Computed values

PBEsol gives a-Ru35Al65 (structure obtained by quenching the liquid) (remark: one sample is partly crystalline; a learned potential made the glass) a mass density ρ of 6.06 g cm⁻³. r2SCAN+rVV10 gives O-covered TiN(100) at a coverage of 8.4 O atoms/nm², starting from the clean surface (0.71 nm² supercell) (remark: a rebuilt layer, which a real surface needn't reach; the slab may be too thin) an initial mean Bader charge on lifted surface Ti with 4 bonds to added O of 1.84 e, a ⟨q_Bader⟩ after modification, lifted surface Ti bonded to 4 added O of 2.25 e, an average length on the unmodified surface of the back bonds to N that stay intact, for surface Ti later lifted and bonded to 4 added O of 2.115 angstrom and a mean intact Ti–N back-bond length after modification for a raised surface Ti atom bound to 4 added O of 1.908 angstrom. ωB97X-D3(BJ) predicts that gaseous AlCl3⁺ (doublet, cation of: aluminium trichloride) has a zero-point energy of 0.124 eV. LAK on r2SCAN geometries gives a Ga atom (bonded to 4 O; 2.73 Å from the defect) at an O vacancy (charge +2; the missing O was bonded to 1 In, 1 Ga and 1 Zn; nearest metals Zn at 2.4 Å, In at 2.5 Å, Ga at 2.7 Å, Zn at 3.0 Å and In at 3.2 Å) in underdense amorphous InGaZnO4 of density 5.53 g/cm³ (remark: such values missed their lab check; a learned potential made the glass) a ⁷¹Ga quadrupole coupling constant (C_Q) of 19.8 MHz. HSE06 ΔSCF on r2SCAN+rVV10 geometries gives a C atom (bonded to N and 3 C; C-N 1.50 Å, C-C 1.52 to 1.53 Å) of intact adsorbed W(NtBu)2(NMe2)2 on clean α-Al2O3(0001) (adsorbate coverage of 0.73 per nm²) (remark: its lab check passed, but had no case like this) a C 1s binding energy (referenced to the vacuum level of the adsorbate-free surface, calibrated to one measured line) of 291.40 eV. B3LYP-D4/C-PCM predicts that the second transition state in the aqueous cleavage of the Si-N bond of Si(OSiH3)3-NHSiH3 (a cluster model of silicon oxynitride) by HF with H3O⁺ (3 further explicit waters, etchant at 1 mol/L, its parts already together, associative path; at this point: Si-N breaks) has a r(Si–N_leaving) of 2.463 angstrom and an imaginary-mode frequency ν_i (magnitude) of 166 cm-1. RPBE//rev-vdW-DF2 predicts that Al(N(CH3)2)(CH3)2 adsorbed on Al-terminated γ-TiAl(110) (remark: the same calculation in rev-vdW-DF2 missed its lab check; some starts fell apart, so it may be short-lived) has an E_ad (negative = bound) of -0.59 eV and an E_form using solid Al and CH4, NH3 and H2 gases as references of 2.80 eV. HSE06 predicts that tungsten replacing hafnium (W_Hf) in monoclinic HfO2 (P21/c, monoclinic) (charge +1, spin 1/2, about C1 symmetry, nucleus: O with 1 W at 2.08 Å and 3 Hf at 2.19 to 2.31 Å, 2.08 Å from the atom with the most spin, mean of 2 alike) has an isotropic ¹⁷O HFCC of 0.25 MHz, a ¹⁷O dipolar hyperfine coupling T (A∥ = a_iso + 2T) of -5.77 MHz, a quadrupolar coupling constant χ of oxygen-17 of -2.80 MHz, a η_Q of 0.33, a Voronoi atomic spin population ρ of 0.038 electrons and a p-projected spin magnetization within the atom's PAW sphere of 0.013 electrons. HSE06 + Boltzmann transport with a constant mean free path gives Rh2Si (Pnma) (r2SCAN structure, axes b < a < c) (remark: not checked against measurements) a transverse orbital magnetoresistance Δρ/ρ at Bλ = 100 T nm (averaged over three axes) of 2.9 %, a transverse orbital magnetoresistance Δρ/ρ at Bλ = 1000 T nm (averaged over three axes) of 67 %, an ordinary (orbital) longitudinal magnetoresistance averaged over three axes at a field–mean-free-path product of 100 T nm of 1.3 % and an ordinary (orbital) longitudinal magnetoresistance averaged over three axes at a field–mean-free-path product of 1000 T nm of 22 %. HSE06 (partly with r2SCAN force constants) + T-matrix and Boltzmann transport predicts that fluorine replacing carbon (F_C) in 4H-CSi (4H stacking, hexagonal C position, Q = +1, F relaxed off-centre, free-carrier scattering not included, N_def = 1·10²⁰ cm⁻³, orientation-averaged) (remark: the same calculation in r2SCAN missed its lab check on dopants that give free carriers; the defect's scattering is probably a little low; from a small supercell, whose images affect the defect strongly) has a κ_lat(200 K) of 265 W/mK, a κ_lat(400 K) of 127 W/mK and a κ_lat(600 K) of 89.3 W/mK. r2SCAN gives an O atom (bonded to 3 In; 2.75 Å from the defect) at an O vacancy holding one H (charge +1; as H on metal; the missing O was bonded to 2 In and 2 Zn; nearest metals Zn at 1.8 Å, Zn at 2.0 Å, In at 2.3 Å, In at 2.6 Å and Ga at 3.4 Å) in amorphous In-Ga-Zn oxide (In:Ga:Zn = 2:1:1) (remark: not checked against measurements; a learned potential made the glass; without the cell's charged background, about 0.2 eV higher per unit of positive charge; with the core hole its sign may differ) an initial-state ΔBE(O 1s) vs. the O mean in the defect-free film of 0.20 eV and an initial-state contribution to the O 1s binding energy shift, referenced to the same atom with no defect present of 0.37 eV. a collision-limit estimate on ωB97M(2)//PBE0-D3(BJ) predicts that the gas-phase reaction Si(NEtMe)4 → Si(NEtMe)3 + NEtMe (remark: not checked against measurements) has a common logarithm of an upper bound on the high-pressure-limit rate constant in s⁻¹ at 200 °C of -25.2, a common logarithm of an upper bound on the high-pressure-limit rate constant in s⁻¹ at 300 °C of -17.2 and a common logarithm of an upper bound on the high-pressure-limit rate constant in s⁻¹ at 400 °C of -11.6.